Calculated properties

compound  symmetry  case  theory  remark  isotropic part of the ⁷⁵As hyperfine interaction [MHz]  ⁷⁵As dipolar hyperfine coupling A_dip (A∥ = A_iso + 2A_dip) [MHz]
zinc-blende gallium(III) arsenide  F-43m, No. 216  H_i–v_Ga center, charge 0, spin 1, about Cs symmetry, nucleus: As with 3 Ga at 2.44 to 2.47 Å, 3.68 Å from the atom with the most spin  PBEsol on HSE06 geometries  the ground state is unsure; not a gapped ground state in this method; the isotropic part lacks core polarization; in a test radical the isotropic part was over 25% off the all-electron value  103  16.8
wurtzite AlN  P63mc  As on N's site, charge +2, spin 1, about Cs symmetry, nucleus: As with 4 Al at 2.31 to 2.49 Å, part of the defect and with the most spin  DD-PBE0 on HSE06 geometries  the isotropic part lacks core polarization  -0.44  -105
α-quartz SiO2  P3221  As on Si's site next to interstitial H, charge -1, spin 1/2, about C1 symmetry, nucleus: As with 3 O at 1.87 to 1.98 Å, part of the defect and with the most spin  DD-PBE0 on HSE06 geometries  this charge is never the stable one; the isotropic part lacks core polarization  191  297